| formula | symmetry | case | method | remark | ²⁷Al Fermi contact coupling A_iso [MHz] | ²⁷Al anisotropic hyperfine constant b (A∥ = a + 2b) [MHz] |
|---|---|---|---|---|---|---|
| α-aluminum(III) oxide | R-3c | N_O-N_O associate, charge +2, spin 1, about C1 symmetry, nucleus: Al with 4 O at 1.74 to 2.08 Å and 2 N at 1.94 to 2.08 Å, 1.94 Å from the atom with the most spin | HSE | the isotropic part lacks core polarization | -6.50 | 2.80 |